Computed values

1. L12 Pd3Au: revPBE density of states within about 0.2 eV of the Fermi level 1.291 states/eV per atom